{"compound": "hexagonal Pt5B4", "space_group": "P63/mmc, hexagonal", "method": "RPBE", "remark": "doubtful: it includes the strain energy of another functional's geometry", "formation energy [eV per atom]": -0.01}
{"compound": "trigonal YLuO3", "space_group": "P3m1, trigonal", "method": "PBE", "formation energy [eV per atom]": -3.47}
{"compound": "ZrSnSe4", "system": "2D sheet", "method": "SevenNet-l3i5 (machine-learned potential)", "formation energy [eV per atom]": -0.84}
{"compound": "Cd3ZnS2Se2", "space_group": "Cmm2", "method": "PBEsol", "formation energy [eV per atom]": -0.61}
{"compound": "Mo4AlS8", "space_group": "F-43m", "method": "PBE", "remark": "doubtful: it includes the strain energy of another functional's geometry", "formation energy [eV per atom]": -0.89}
{"compound": "Si2CGe", "space_group": "Pmn21", "method": "PBE+D3", "remark": "doubtful: it includes the strain energy of another functional's geometry", "formation energy [eV per atom]": 0.17}
{"compound": "orthorhombic GeTiO3", "space_group": "Amm2, orthorhombic", "method": "LDA", "formation energy [eV per atom]": -2.49}
{"compound": "hexagonal HfV", "space_group": "P-6m2, hexagonal", "method": "LDA", "remark": "doubtful: it includes the strain energy of another functional's geometry", "formation energy [eV per atom]": 0.42}
{"compound": "trigonal Ge2V2Te5", "space_group": "P-3m1, trigonal", "method": "rSCAN", "remark": "doubtful: it includes the strain energy of another functional's geometry", "formation energy [eV per atom]": -0.20}
{"compound": "monoclinic As2I2F11", "space_group": "C2, monoclinic", "method": "LDA", "remark": "doubtful: it includes the strain energy of another functional's geometry", "formation energy [eV per atom]": -2.00}
{"compound": "trigonal Zr4Al2CN", "space_group": "P-3m1, trigonal", "method": "PET-OMat-S (machine-learned potential)", "formation energy [eV per atom]": -0.91}
{"compound": "trigonal Sr2ZrTiS6", "space_group": "P-3m1, trigonal", "method": "PBE", "formation energy [eV per atom]": -1.63}